Compound; Symmetry; Method; ΔH_f [eV atom⁻¹]
scheelite-type EuNbO₄; -; DFT (r2SCAN); -3.15
CoNi₃Ti₈; P4/mmm, No. 123; DFT (r2SCAN); -0.27
Sc3IrPd2; Cmmm; DFT (r2SCAN); -0.99
GaPt₅Sb; P4/mmm, No. 123; DFT (r2SCAN); -0.41
CaCeCl₆Li; P3̄1c, No. 163; r2SCAN+U; -2.53
BN₂Nd; R3̄c, No. 167; DFT (r2SCAN); -1.53
Co₅IrNb₂; Amm2, No. 38; DFT (r2SCAN); -0.14
NiNpO₈Sc₂; C2/m, No. 12; r2SCAN+U; -2.68
LuPmSe₃; Cmcm, No. 63; r2SCAN+rVV10; -2.17
HfMgRh₂; Fm3̄m, No. 225; DFT (r2SCAN); -0.91
Au(BF4)F; P4/n; DFT (r2SCAN); -2.12
B₂PbS₄; Cccm, No. 66; DFT (r2SCAN); -0.55
CaSi(PO4)2; P-3; DFT (r2SCAN); -2.75
CdO₆SrTi₂; C2/c, No. 15; DFT (r2SCAN); -2.91
F₆K₂PuTl; P2₁/c, No. 14; r2SCAN+U; -3.20
Ag₃Ca₄Zn; Pmm2, No. 25; DFT (r2SCAN); -0.29
CdMg₂Se₄Zn; I4̄2m, No. 121; r2SCAN+rVV10; -1.11
NNa₅O₄Os; Cmcm, No. 63; DFT (r2SCAN); -1.30
Mg₃Pt₁₂Sb; P4/mmm, No. 123; DFT (r2SCAN); -0.53
NbO₅Sb; C2/c, No. 15; DFT (r2SCAN); -2.16
LaCuTe2; P21/c; r2SCAN+rVV10; -1.13
HfNi2ZnSb2; I-42d; DFT (r2SCAN); -0.49
Ru₂ScZr; P4/mmm, No. 123; DFT (r2SCAN); -0.70
Ir3PtGa4; P4/mmm; DFT (r2SCAN); -0.46